DFT results

Q: What does r2SCAN ΔSCF give for a substitutional Zr impurity at the Ga site (ZrGa) in zinc blende gallium arsenide (F-43m) (charge +1, atom: As with 4 Ga at 2.45 to 2.46 Å, 4.7 Å from the defect) (remark: such values missed their lab check; one k-point can split like atoms by about 0.3 eV)?
A: The core-level As 3d binding-energy shift (relative to the perfect crystal) is 0.22 eV, the initial-state part of the As 3d shift (relative to the perfect crystal) is 0.22 eV and the final-state (screening) part of the As 3d shift (relative to the perfect crystal) is 0.00 eV.